Computed values

a learned potential, on a structure that it relaxed and DFT didn't run on Sc3MnC3 in Cmcm, partner: Cu(111), face: (0 0 1) finished: work of adhesion to Cu(111) by a learned potential, on a structure that it relaxed and DFT didn't = 2.44 J/m², wetting ratio with Cu(111) by a learned potential, on a structure that it relaxed and DFT didn't = 0.683, energy of the interface with Cu(111) by a learned potential, on a structure that it relaxed and DFT didn't = 1.02 J/m²